With RPBE//rev-vdW-DF2, we obtain for the reaction MoBr4* + BH2* → MoBr3* + BH2Br* on Mo(110) (remark: only an estimate, as no saddle converged; a reactant or product has no intact minimum; further bonds break past the saddle) an activation barrier from the separately adsorbed reactants of 0.63 eV. With r2SCAN+rVV10//rev-vdW-DF2, we obtain for conversion of the ring substituent C(CH2)(CH3) to C(CH2)2 in adsorbed cyclo[C(C(CH2)(CH3))CH(O)CHC(CH2)CHCH] by O*, with formation of OH*, on Ru(0001) (remark: the same calculation in rev-vdW-DF2 missed its lab check) an activation barrier from the separately adsorbed reactants of 1.28 eV. Calculations on the reaction SiCl* + H* → HCl* + Si* on Ir(111) with optB88-vdW//rev-vdW-DF2 (remark: the same calculation in rev-vdW-DF2 missed its lab check) yield an activation barrier from the separately adsorbed reactants of 1.83 eV. With r2SCAN+rVV10//rev-vdW-DF2, we obtain for the elementary step BCl(ads) + H(ads) → HCl(ads) + B(ads) on Rh(211) (remark: the same calculation in rev-vdW-DF2 missed its lab check; freeing the products takes more than this barrier; probably too high; only an estimate, as no saddle converged; the slab's lower magnetic state isn't used; a reactant or product has no intact minimum) an activation barrier from the separately adsorbed reactants of 1.23 eV.